Calculated properties

compound & symmetry & system & functional & remark & result \\
\hline
monoclinic zirconia & P21/c & interstitial lithium diffusion, path: the lowest for long-range travel within one plane, charge +1 & DFT (PBEsol) & a rival form or path lies close; not checked against measurements & migration volume (positive if pressure raises the barrier) 1.6 Å³; slope of migration energy vs. tensile biaxial strain in the (001) plane -39 meV/%; slope of the hopping barrier versus tensile strain for uniaxial loading along [100] 26 meV/% \\
methylated a-SiO2 representing SiOCH, with surface densities of 2.8 nm⁻² for Si-CH3 and 1.4 nm⁻² for OH & - & reaction [C4H7O2]* + Ru(tmm)(CO)3 → [C4H7O2]Ru(tmm)(CO)2* + CO (Ru(tmm)(CO)3 = tricarbonyl(trimethylenemethane)ruthenium) at a full inhibitor layer of butanoic acid (bound by nPrCOOH + OH* → C4H7O2* + H2O; 0.7 per nm²), lateral cell area: 1.45 nm² & optB88-vdW//r2SCAN+rVV10 & not checked against measurements; an unconfirmed saddle; one patch of a glass that a learned potential made; the slab may have a lower form & ΔETS (vs. separated reactants) 1.17 eV; activation energy from the adsorbed state 1.90 eV \\
O vacancy in amorphous In–Ga–Zn–O with a cation ratio In:Ga:Zn of 1:1:2 & - & 162-atom model no. 1 & HISS + transition-state theory with r2SCAN prefactors & a learned potential made the glass; not checked against measurements; corrected for the glass's own relaxation & lg(D / cm² s⁻¹) at 100 °C, Fermi level at EC, with trapping at charge 0 -30.3; lg(D / cm² s⁻¹) at 200 °C, Fermi level at EC, with trapping at charge 0 -23.7; lg(D / cm² s⁻¹) at 300 °C, Fermi level at EC, with trapping at charge 0 -19.4; lg(D / cm² s⁻¹) at 400 °C, Fermi level at EC, with trapping at charge 0 -16.5 \\
Si(111) bearing one Cl per top Si atom, following adsorption of 3.5 Cl per nm² & - & removal of one surface atom as SiCl4(g), lateral cell area of 1.15 nm² & r2SCAN+rVV10 & not checked against measurements; a rebuilt layer, which a real surface needn't reach; an upper bound & lowest-energy removal cost among the sites examined, any ligands taken off the surface 1.33 eV \\